Compound  Space group  Case  Theory  Energy of substitution [eV]
TaTi3N  Pm-3m  S(N) defect, 1 in every 8 substituted  r2SCAN meta-GGA  2.0
BiCoAsO5  P-1  Sn(Bi) defect, 1 in every 4 substituted  r2SCAN meta-GGA  0.2